First-principles data

orthorhombic Sr₃In₈Al₃ (Immm) | r²SCAN | R at λ = 450 nm 70 % | R at λ = 550 nm 69 % | R at λ = 633 nm 66 % | R at λ = 650 nm 66 %
tetragonal SrZn₂Si₂ (P4/nmm) | r²SCAN | real permittivity ε′ at 633 nm 15 | absorptive part ε2 of the complex permittivity for 633 nm light 13
CaSnO3 (R-3c) | r2SCAN shifted to the HSE06 gap | static refractive index n(0) 1.91 | electronic contribution to the dielectric constant 3.64 | refractive index n (λ = 589 nm) 1.94 | long-wavelength birefringence 0.040 | birefringence Δn at 589 nm 0.039 | νd 36
YCo4B4 (P42/nmc) | r²SCAN | occupation n_4d per Y atom 2.2 | yttrium 4d band centre (filled states only, Fermi level at zero) -3.73 eV | occupation n_3d per Co atom 7.8 | cobalt 3d band centre (filled states only, Fermi level at zero) -2.42 eV | occupation n_2p per B atom 2.6 | boron 2p band centre (filled states only, Fermi level at zero) -4.52 eV
orthorhombic KTlCrO₄ (Cmcm) | r2SCAN shifted to the HSE06 gap | photon energy at which the direct absorption coefficient reaches 1 μm⁻¹ 2.85 eV | computed absorption edge offset above Eg 0.03 eV | photon energy at which the direct absorption coefficient reaches 10 μm⁻¹ 3.19 eV | direct absorption coefficient at 589 nm 0.00 per μm | theoretical maximum power conversion efficiency of a 0.5 μm thick solar cell from direct absorption 6.2 %
tetragonal CsRb₂CrO₄ (I4̄2m) | r2SCAN+U | electron effective mass for density of states calculations 1.6 m_e | Nc at 300 K 5e+19 cm⁻³ | E(next same-spin CB) − E(lowest CB) 1.64 eV | energy offset to the CBM of the other spin channel 0.85 eV | valence-band hole effective mass 9.9 m_e | valence-band density-of-states effective mass 9.6 m_e
monoclinic KAgBiF₅ (C2/c) | r²SCAN | ΔEf -2.27 eV per atom
tetragonal MnFe₃Co₄ (P4/mmm) | r²SCAN | C11 389 GPa | C12 78.5 GPa | C13 142 GPa | C33 323 GPa | C44 155 GPa | C66 91.6 GPa
orthorhombic NbPtGe (Pnma) | r²SCAN | electronic density of states N(EF) with SO coupling 0.52 per eV per atom
LiBaGaO3 (Cmcm) | r2SCAN+SOC | spin splitting ΔEVB 0.00 meV | valence-band linear Rashba/Dresselhaus spin-splitting coefficient 0.00 eV Å | magnitude of the conduction-band spin splitting 0.00 meV | spin-splitting strength α in the conduction band 0.00 eV Å
tetragonal V₃W₄Mo (P4/mmm) | r²SCAN | electronic density of states N(EF) with SO coupling 0.53 per eV per atom
monoclinic MgAm₂VO₆ (C2/m) | r2SCAN+U shifted to the HSE06 gap | refractive index approximately perpendicular to (001) at a wavelength of 589 nm 2.55 | refractive index nb at 589 nm 2.70 | index of refraction at 8° to the a-axis for a wavelength of 589 nm 2.94
Ti5Sb3P (P63/mcm) | r²SCAN | real permittivity ε′ at 633 nm -0.55 | absorptive part ε2 of the complex permittivity for 633 nm light 17
orthorhombic Ca₂ZnSb₂ (Pnma) | r2SCAN+rVV10 | hole effective mass along the a axis 0.14 m_e | c-axis hole mass mh,c 0.59 m_e | hole effective mass along b 0.72 m_e
Y2Sc2CSb2 (I4/mmm) | r²SCAN | bare Drude plasma energy 2.83 eV | minimum unscreened plasma energy over polarizations 2.67 eV | energy of the lowest-lying plasmon 15.59 eV | opaque-surface solar absorptance α_sol 58 % | VLT (10 nm film) 45 % | hyperbolic bandwidth 0.00 eV
orthorhombic Ba₂SnSb₂ (Cmc2₁) | r2SCAN+rVV10 | electron band mass 0.31 m_e
weberite Na₂CuInF₇ | r2SCAN shifted to the HSE06 gap | refractive index n along [100] at λ = 589 nm 1.43 | refractive index nb at 589 nm 1.45 | c-axis refractive index at 589 nm 1.42
urea (CH₄ON₂) (P4̄2₁m) | r2SCAN+rVV10 shifted to the HSE06 gap | photon energy at which the direct absorption coefficient reaches 1 μm⁻¹ 7.03 eV | computed absorption edge offset above Eg 0.38 eV | photon energy at which the direct absorption coefficient reaches 10 μm⁻¹ 7.38 eV | direct absorption coefficient at 589 nm 0.00 per μm | theoretical maximum power conversion efficiency of a 0.5 μm thick solar cell from direct absorption 0.0 %
Er2Ru3Ge5 (Ibam) | r²SCAN | occupation n_4p per Ge atom 2.7 | germanium 4p band centre (filled states only, Fermi level at zero) -3.85 eV
Ca2MgS3 (Immm) | r²SCAN | electron effective mass for density of states calculations 0.79 m_e | Nc at 300 K 1.8e+19 cm⁻³ | ΔE to next CB 0.78 eV | valence-band hole effective mass 0.92 m_e | valence-band density-of-states effective mass 1.1 m_e | NV (300 K) 2.7e+19 cm⁻³
Cs3HoY2S6 (C2/m) | HSE (remark: 4f levels left out) | computed Eg 3.04 eV
monoclinic K₂La₄Cu₄S₉ (C2/m) | r²SCAN | electron band mass 0.86 m_e
monoclinic NiIr (Cm) | r²SCAN | electronic density of states N(EF) with SO coupling 1.26 per eV per atom | atomisation energy per atom including spin-orbit effects 5.44 eV per atom
tetragonal LaYV₂O₈ (I4̄m2) | r²SCAN | distance between the nearest vanadium and oxygen atoms 1.71 Å | distance between the nearest yttrium and oxygen atoms 2.37 Å | distance between the nearest lanthanum and oxygen atoms 2.42 Å
hexagonal ScCrC₂ (P6₃/mmc) | r²SCAN | mean atoms-in-molecules (AIM) charge on Sc 1.67 e | mean atoms-in-molecules (AIM) charge on Cr 1.08 e | mean atoms-in-molecules (AIM) charge on C -1.38 e
monoclinic CsMnHP₃O₁₀ (C2) | r2SCAN+U | bandgap pressure coefficient αP 33.1 meV/GPa | computed ∂Eg/∂(ln V) -1.95 eV | relative change in magnetic moment per unit volumetric strain, (dM/M)/(dV/V) 0.14 | bulk modulus 58.9 GPa
orthorhombic Y₄Sb₃Te (Pmmm) | r2SCAN+rVV10 | mean atoms-in-molecules (AIM) charge on Y 1.72 e | mean atoms-in-molecules (AIM) charge on Sb -1.81 e | mean atoms-in-molecules (AIM) charge on Te -1.47 e
monoclinic Na₃CeAc₂S₆ (C2/m) | r2SCAN+rVV10 | spontaneous magnetization 0.037 T
triclinic Au₂(Se₆)(AsF₆)₂ (P1̄) | r2SCAN+rVV10 shifted to the HSE06 gap | static refractive index n(0) 2.18 | electronic contribution to the dielectric constant 4.76 | refractive index n (λ = 589 nm) 2.41 | long-wavelength birefringence 0.342 | birefringence Δn at 589 nm 0.587 | photon energy at which the direct absorption coefficient reaches 1 μm⁻¹ 2.28 eV
trigonal BaCaAu₂Sn₂ (P3̄m1) | r²SCAN | computed band gap including spin-orbit coupling 0.00 eV
YZrCu (C2/m) | r²SCAN | ΔEf -0.09 eV per atom
hexagonal Rb₃V₂Cl₉ (P6₃/mmc) | r2SCAN+U+rVV10 | fully spin-polarised energy range at the top of the valence band 1.07 eV | opposite-spin CBM relative to the overall CBM 1.08 eV